compound & symmetry & case & theory & DOS within ~0.4 eV of E$_F$ [states/eV per atom] \\
\hline
Ti$_2$CSi MAX phase & - & neutral C antisite on the Si site (C$_\text{Si}$), periodic cell with 32 atoms & r2SCAN+D3(BJ)-ATM & 0.387 \\
antiperovskite Sc3InN & Pm-3m & - & r2SCAN+rVV10 & 0.455 \\